{"formula": "Si", "sg": "Fd-3m", "case": "ordered alloy with C on 1 of 8 Si sites, neutral Si7C cell of symmetry P-43m, in tension along [111], other stresses relaxed", "xc": "DFT-r2SCAN", "transverse strain (along [1-10], at 12.5% tensile strain) [%]": -1.5, "transverse strain (along [1-10], at 13.1% tensile strain) [%]": -1.5, "transverse strain (along [1-10], at 13.8% tensile strain) [%]": -1.5, "transverse strain (along [1-10], at 15% tensile strain) [%]": -1.4}
{"formula": "Si–H cleavage of Si(OH)3-H by F⁻ (in water)", "case": "3 additional explicit water molecules, 1 M etchant, associative mechanism", "xc": "r2SCAN-D4/SMD//B3LYP-D4", "remark": "this method missed its lab check", "Gibbs energy of the reactant complex relative to the separated reactants (25 °C) [kJ/mol]": 0.1, "Gibbs energy of the first transition state relative to the separated reactants (Si-F forms, 25 °C) [kJ/mol]": 30.4, "Gibbs energy of the first intermediate relative to the separated reactants (adduct, 25 °C) [kJ/mol]": 24.7, "Gibbs energy of the second transition state relative to the separated reactants (Si-H breaks, 25 °C) [kJ/mol]": 55.9, "Gibbs energy of the second intermediate relative to the separated reactants (with the bond broken and a new group on the center, 25 °C) [kJ/mol]": 28.1, "Gibbs energy of the product complex relative to the separated reactants (25 °C) [kJ/mol]": -71.0}
{"formula": "reaction Ti(CH3CH(CH3)O)2* → Ti(CH3CH(CH3)O)(CH3C(CH3)O)* + H* on Al-terminated Al3Ti(110)", "xc": "harmonic transition-state theory on r2SCAN+rVV10//rev-vdW-DF2", "remark": "the same calculation in rev-vdW-DF2 missed its lab check on barriers; may include the slab's own magnetism; the program warned about an electronic state; the barrier may be too low, as DFT didn't follow the whole path", "log10 of the backward rate constant in s⁻¹ (300 °C, per site at unit coverages)": 10.2}
{"formula": "t-phase HfO2 (P42/nmc) with 6.25% Nd (cation-site basis) and 1.56% compensating O vacancies (O-site basis)", "case": "ε_xx = ε_yy = -2% referred to the polar phase's (001) plane, this phase's own lowest-energy orientation, one SQS realization, Hf30Nd2O63", "xc": "r2SCAN+rVV10", "remark": "the tetragonal cell is distorted, and is tetragonal only on average", "mean Born effective charge of Nd [e]": 4.14, "mean Born effective charge of Hf [e]": 5.24, "mean Born effective charge of O [e]": -2.63}
{"formula": "Ni(iPr-dad)2 adsorbed on Si-terminated NiSi2(111)", "case": "iPr-dad: 1,4-diisopropyl-1,4-diazabutadiene", "xc": "detailed balance with unit sticking on optB88-vdW//rev-vdW-DF2", "remark": "the same calculation in rev-vdW-DF2 missed its lab check on binding energies", "log10 of the desorption rate constant in s⁻¹ (200 °C)": 3.6, "log10 of the desorption rate constant in s⁻¹ (300 °C)": 6.2, "log10 of the desorption rate constant in s⁻¹ (400 °C)": 8.0}
{"formula": "a 5-atom Zn cluster on bare TiN(111), ending in Ti", "case": "lowest form found, unreacted with the surface", "xc": "RPBE", "remark": "the same calculation in r2SCAN+rVV10 missed its lab check; a larger cell may hold a lower, longer shape; the program warned about an electronic state; the slab's magnetism may be an artefact", "energy to detach one atom as an isolated adatom [eV]": 0.23}
{"formula": "wurtzite ZnO doped with Ga (8.33% of cation sites), charge-compensated by cation vacancies (4.17% of cation sites)", "case": "σ = 0, monodomain, single SQS configuration, Zn42Ga4O48", "xc": "DFT-r2SCAN", "remark": "the same calculation in r2SCAN+rVV10 missed its lab check", "piezoelectric constant d33 [pm/V]": 12.5, "piezoelectric constant d31 [pm/V]": -6.0, "piezoelectric constant d15 [pm/V]": -12.6, "piezoelectric constant d33,f of a clamped film (along c) [pm/V]": 6.47}
{"formula": "Σ13 (320)[001] symmetric tilt grain boundary in rock-salt MgO", "xc": "DFT-PBEsol", "remark": "from thin grains and few k-points, so it can be tenths of an eV off", "highest occupied level relative to the bulk valence band maximum [eV]": 0.29, "lowest empty level relative to the bulk conduction band minimum [eV]": -0.80}
{"formula": "carbon-doped HfO2 in the polar Pca2_1 phase, C on 3.12% of cation sites", "case": "σ = 0, Hf31CO64 SQS (one configuration), monodomain, direction 1 = longest axis, direction 3 = +P defined from the fluorite structure", "xc": "DFT-HSE06", "remark": "not checked against measurements", "elastic constant C11 [GPa]": 357, "elastic constant C22 [GPa]": 396, "elastic constant C33 [GPa]": 401, "elastic constant C23 [GPa]": 128, "elastic constant C13 [GPa]": 104, "elastic constant C12 [GPa]": 132}
{"formula": "amorphous HfO2 MIM capacitor with Pt(111) electrodes", "case": "Hf atom (bonded to 4 O at 1.94 to 2.14 Å and 1 Pt at 2.63 Å; 2.3 Å into the amorphous HfO2 from the electrode's outer plane) in a stack", "xc": "PBEsol ΔSCF on r2SCAN geometries", "remark": "atoms' shifts narrowly missed their lab check; one small model of the interface; the stack has a lower, rebuilt form; the oxide's binding energies are probably too high", "difference of the Hf 4f binding energy from that of gaseous HfF4 (the solid's counted from the Fermi level, and the gas's from the vacuum level) [eV]": -9.78}
{"formula": "β-silicon nitride", "sg": "#176", "case": "O in an interstitial position next to a C atom occupying a N lattice site, charge +2, spin 1/2, on the N site with 3 Si at a mean 1.73 Å, about C1 symmetry, nucleus: N with 3 Si at 1.70 to 1.77 Å, 2.87 Å from the atom with the most spin", "xc": "r2SCAN on HSE06 geometries", "remark": "in a test radical the isotropic part was over 25% off the all-electron value", "isotropic ¹⁴N hyperfine coupling a [MHz]": 8.17, "axial ¹⁴N hyperfine coupling b (A∥ = a + 2b) [MHz]": 1.98}
{"formula": "4H-silicon carbide", "case": "O in an interstitial position next to a Ti atom occupying a Si lattice site, 4H polytype, charge 0, Cs symmetry, local vibrational mode: the highest of 2, an asymmetric C-O-Si stretch", "xc": "DFT-r2SCAN", "remark": "the structure may be metastable in r2SCAN", "share of the mode's kinetic energy (on the defect's O)": 0.56, "share of the mode's kinetic energy (on a C 1.40 Å from the defect's O)": 0.38, "share of the mode's kinetic energy (on a Si 1.62 Å from the defect's O)": 0.03, "angle of the motion from the c axis (for the defect's O) [degrees]": 10}
{"formula": "bare Ru(0001)", "case": "N atom (bonded to H and 2 C, and to Ru of the surface) of intact adsorbed imidazole, coverage 0.99 per nm²", "xc": "RPBE ΔSCF on r2SCAN+rVV10 geometries", "remark": "its lab check passed, but had no case like this", "core-level N 1s binding energy (from the Fermi level, calibrated to one measured line) [eV]": 400.19}
{"formula": "bare Cu(111) slab", "case": "O atom (in C3H9GeO3; bonded to C and Ge) of reacted Ge(OMe)4 (split into C3H9GeO3 (on Cu) and CH3O (on Cu)), adsorbate coverage of 1.14 per nm²", "xc": "r2SCAN ΔSCF on r2SCAN+rVV10 geometries", "remark": "not checked against measurements; other products may be lower", "core-level O 1s binding-energy shift (relative to O bonded to C and Ge in gaseous Ge(OMe)4, after adding the adsorbate-free surface's work function) [eV]": -1.52, "initial-state part of the O 1s shift (relative to O bonded to C and Ge in gaseous Ge(OMe)4, after adding the adsorbate-free surface's work function) [eV]": 0.67, "final-state (screening) part of the O 1s shift (relative to O bonded to C and Ge in gaseous Ge(OMe)4, after adding the adsorbate-free surface's work function) [eV]": -2.19}
{"formula": "exchange reaction RuF5(g) + AlH(CH3)2(g) → RuHF4(g) + Al(CH3)2F(g)", "xc": "collision theory for hard spheres 5 Å across", "remark": "not checked against measurements; no saddle was found, and the real rate may be far lower; the pair may be trapped as a complex", "log10 of an upper bound on the rate constant in cm³ molecule⁻¹ s⁻¹ (100 °C, high-pressure limit)": -9.5, "log10 of an upper bound on the rate constant in cm³ molecule⁻¹ s⁻¹ (200 °C, high-pressure limit)": -9.4, "log10 of an upper bound on the rate constant in cm³ molecule⁻¹ s⁻¹ (300 °C, high-pressure limit)": -9.4, "log10 of an upper bound on the rate constant in cm³ molecule⁻¹ s⁻¹ (400 °C, high-pressure limit)": -9.4}
{"formula": "α-aluminum fluoride", "sg": "#167", "case": "Cr atom occupying an Al lattice site", "xc": "r2SCAN with HSE06 band edges", "remark": "such peaks were too low in GaN; this method missed its lab check on levels", "emission peak if radiative (electron capture at charge +1) [eV]": 6.43}
{"formula": "Ge-Si bond breaking by F⁻(aq) in SiGe modeled as a GeH(SiH3)F-SiH3 cluster", "case": "with 3 extra explicit water molecules and 1 M etchant, via a direct route with no adduct, other than the lowest route identified", "xc": "ωB97M-V/C-PCM//B3LYP-D4", "remark": "this method missed its lab check; rough, as a constrained structure stands in for a saddle; ωB97M-V's barriers for Ge and SiGe are far above those from measured etch rates", "Gibbs energy barrier at 25 °C (largest rise from the reactants or any minimum reached first) [kJ/mol]": 135.7}
{"formula": "amorphous InGaZnO4 (cooled at 270 K/ps)", "case": "Ga atom (with a share of the trapped electrons; neighbours O at 1.86, 1.86 and 1.88 Å; nearest metal Zn at 2.45 Å; 1.96 Å from the defect) at an O vacancy (charge 0; the missing O was bonded to 1 In, 1 Ga and 1 Zn; nearest metals Zn at 1.3 Å, Ga at 2.0 Å, In at 2.4 Å, Ga at 3.2 Å and Ga at 3.5 Å)", "xc": "HSE06 ΔSCF on r2SCAN geometries", "remark": "not checked against measurements; a learned potential made the glass", "core-level Ga 2p binding-energy shift (relative to its element's mean in the defect-free film) [eV]": -0.43}
{"formula": "Sn_3 on clean AlN(10-10)", "case": "non-reacted adsorption configuration", "xc": "DFT-PBEsol", "remark": "the same calculation in r2SCAN+rVV10 missed its lab check", "energy of the heaped or upright form less the flat-lying form [eV]": 1.21}
{"formula": "dried amorphous SiO2, with strained, exposed Si and 1.4 free OH per nm²", "case": "C atom (in CH3; bonded to 3 H, and to Si of the surface) of reacted AlMe3 (split into C2H6Al (on O) and CH3 (on Si)), coverage 0.69 per nm²", "xc": "r2SCAN ΔSCF on r2SCAN+rVV10 geometries", "remark": "not checked against measurements; one small patch, and a learned potential made the glass; the surface is metastable, as it has a lower form; other products may be lower", "core-level C 1s binding-energy shift (relative to C bonded to 3 H and Al in gaseous AlMe3) [eV]": 0.98, "initial-state part of the C 1s shift (relative to C bonded to 3 H and Al in gaseous AlMe3) [eV]": 1.62, "final-state (screening) part of the C 1s shift (relative to C bonded to 3 H and Al in gaseous AlMe3) [eV]": -0.64}
{"formula": "H2S/hydroxylated β-Ga2O3(010) with terminal and bridging OH coverages of 5.8 and 5.8 nm⁻² respectively", "case": "adsorbed without dissociation, 0.73/nm²", "xc": "r2SCAN+rVV10", "shortest bond from adsorbate S to surface Ga [Å]": 2.69, "shortest hydrogen bond (S-H···O, from the adsorbate's H to the acceptor) [Å]": 1.87, "largest change in S-H bond length on adsorption [Å]": 0.030}
{"formula": "a-Al2SiO5", "case": "one N2 molecule, at one supercell's bottleneck, ringed by 3 Al, 3 Si and 6 O atoms and centred 1.59 Å from the nearest atom of the empty host, with a closest N–O contact of 2.37 Å", "xc": "rev-vdW-DF2 on r2SCAN+rVV10 geometries", "remark": "not checked against measurements; a learned potential made the glass; bonds of the glass change", "barrier to permeation (highest point of the easiest path through the glass, relative to the free gas) [eV]": 2.70, "barrier to diffusion (highest point of the easiest path through the glass, relative to the lowest site) [eV]": 3.00}
{"formula": "2-atom titanium nucleus on the graphene surface", "case": "most favorable lying-down configuration", "xc": "r2SCAN+rVV10", "shortest Ti-Ti distance within the cluster [Å]": 2.49, "shortest distance to a surface C atom [Å]": 2.30, "net Bader charge on the cluster [e]": 1.59, "net Hirshfeld spin moment on the cluster [μB]": 1.0, "adhesion energy against the free cluster frozen in this shape (positive if bound) [eV]": 2.99}
{"formula": "the gas-phase ion-pair formation e⁻ + SiMe2(OEt) → SiMe(OEt)⁺ + CH3⁻ + e⁻", "xc": "r2SCAN-D4//ωB97X-D3(BJ)", "remark": "not checked against measurements", "thermochemical threshold energy at 0 K [eV]": 9.96}